| Compound | Space group | Functional | Linear spin-splitting coefficient at the conduction band minimum (HSE06) [eV Å] | HSE06-calculated overall uniaxial share of spin polarisation at the conduction band edge [%] | Difference between the minimum direct gap and the fundamental gap (HSE06+SOC) [eV] | Overall single-axis fraction of the VBM spin texture (HSE06) [%] | Valley splitting at the valence band maximum (HSE06) [meV] | Rashba-like share of the spin pattern at the bottom of the conduction band (HSE06 hybrid functional) [%] |
|---|---|---|---|---|---|---|---|---|
| Ga₅As₃Te₃ | Pmm2, no. 25 | HSE06 with spin-orbit coupling | 1.611 | 89 | 0.01 | 78 | 0.000 | 24 |